crystal; space group; case; functional; remark; surface energy γ [J/m2]
trigonal RbMgIrCl₆; P312; (112̄0)-oriented surface, slab thickness = 6.3 Å; r2SCAN+SOC; doubtful: it includes the strain energy of another functional's geometry; 0.4